Calculated properties

- amorphous InGaZnO4, O atom (bonded to 1 In and 2 Ga; 2.07 Å from the defect) at an O vacancy holding two H (charge +2; as one H on metal and a hydroxyl; the missing O was bonded to 1 Ga and 3 Zn; nearest metals Zn at 1.8 Å, Zn at 1.9 Å, Zn at 2.7 Å, Ga at 3.1 Å and In at 3.4 Å): r2SCAN (remark: not checked against measurements; a learned potential made the glass; without the cell's charged background, about 0.2 eV higher per unit of positive charge; with the core hole its sign may differ) initial-state O 1s core-level binding energy shift relative to the O average in the defect-free film -0.03 eV, O 1s binding energy shift in the initial-state approximation, relative to the same atom without the defect 0.26 eV
- SiO2(101) (α-cristobalite, 4.9 Si–CH3 nm⁻²), C atom (in CO2; bonded to 2 O, and to C of the surface) of reacted CO2 (turned into C2H3O2 (with CH3 from the slab, on Si)), at a coverage of 0.61/nm²: r2SCAN ΔSCF on r2SCAN+rVV10 geometries (remark: not checked against measurements; other products may be lower; less sure, as electrons probably drifted into a level that the hole pulls down) C 1s chemical shift referenced to the carbon atom bonded to 2 O in the free CO2 molecule -3.54 eV, screening term in ΔE_B(C 1s) relative to C bound to 2 O in CO2(g) -2.23 eV
- oxygen vacancy (V_O) in amorphous indium gallium zinc oxide with In:Ga:Zn = 3:2:1, 174-atom supercell, sample 7: HSE06 (remark: a learned potential made the glass; not checked against measurements; the RPA puts such levels lower in energy) (+2/0) charge transition level below the conduction band minimum, between the most stable site of each charge state -0.17 eV
- La3Sn4 (Cmcm), r2SCAN structure, axes a < b < c: r2SCAN + Boltzmann transport with a constant mean free path (remark: this method missed its lab check) initial slope dρ_H/dB of the ordinary Hall resistivity for B ∥ a at 295 K (negative if electron-like) 3.19 ×10⁻¹⁰ m³/C, ordinary Hall coefficient R_0 at 295 K in a weak field parallel to b (negative for electron-like carriers) 15.0 ×10⁻¹⁰ m³/C, initial slope dρ_H/dB of the ordinary Hall resistivity at 295 K for B ∥ c (negative if electron-like) 11.5 ×10⁻¹⁰ m³/C, orientationally averaged weak-field ordinary Hall coefficient at 295 K 9.90 ×10⁻¹⁰ m³/C
- polar orthorhombic (Pca21) HfO2 with Sc on 12.5% of the cation sites and Ta on 12.5% of the cation sites, stress-free, one quasi-random Hf24Sc4Ta4O64 cell, lowest unconstrained path found for polarization reversal in 32 formula units: HSE06 on r2SCAN+rVV10 geometries calculated band gap E_g (at the transition state) 5.2 eV
- gas-phase reaction GeMe3(NEt2) → GeHMe3 + EtN=CHMe: ωB97M(2)//PBE0-D3(BJ) (remark: not checked against measurements) enthalpy of reaction at 298 K 82.0 kJ mol⁻¹
- O diffusion in Mo (bulk): RPBE (remark: the same calculation in r2SCAN missed its lab check; the saddle lies below the minimum in this method, so it's no true barrier) migration barrier of the interstitial O -0.10 eV
- an isolated pair of neutral Fe and Pt atoms, lowest electronic state found, relative to the separate atoms: scalar-relativistic ωB97M-V (remark: not checked against measurements; lacks spin-orbit coupling, which matters here) interatomic potential energy U(r) at r = 1 Å 145.8 eV, interatomic potential energy U(r) at r = 1.1 Å 88.69 eV, interatomic potential energy U(r) at r = 1.2 Å 54.38 eV, interatomic potential energy U(r) at r = 1.3 Å 33.53 eV, interatomic potential energy U(r) at r = 1.4 Å 20.56 eV, interatomic potential energy U(r) at r = 1.5 Å 11.88 eV